Calculated properties

W2VSi2 in P4/mbm; r2SCAN+SOC; energy of formation -0.13 eV per atom
NbAl in Cmcm; r2SCAN+SOC; energy of formation -0.32 eV per atom
Cd6S5Se in Pmm2; HSE06 hybrid DFT; energy of formation -0.74 eV per atom
SnCdS2 in P-3m1; DFT (PBEsol); energy of formation -0.45 eV per atom
LuCuNO in P4/mmm; r2SCAN meta-GGA; energy of formation -1.42 eV per atom
SrMgAl2 in R3m; r2SCAN+D3(BJ); energy of formation -0.07 eV per atom
ZrSnPtS6 in P3m1; r2SCAN+rVV10; energy of formation -0.99 eV per atom
CrMo in Fd-3m; r2SCAN meta-GGA; energy of formation 0.25 eV per atom
Ti2Zr2GeSi in P4mm; MACE-MPA-0 (machine-learned potential); energy of formation -0.48 eV per atom
TiAlSi in P3212; DFT-LDA (remark: doubtful: it includes the strain energy of another functional's geometry); energy of formation -0.39 eV per atom
CaCu2P2 in P-3m1; r2SCAN meta-GGA; energy of formation -0.57 eV per atom
Hg4MgSe4Te in Imm2; DFT-LDA (remark: doubtful: it includes the strain energy of another functional's geometry); energy of formation -0.33 eV per atom